We ran r2SCAN+rVV10//rev-vdW-DF2 on the step in which adsorbed CH2CH(O)CCH and adsorbed O react to give adsorbed CHCCH(CH)O and adsorbed OH on Ir(100) (remark: not checked against measurements) and found that its ΔE of reaction with adsorbates at infinite separation is -0.27 eV.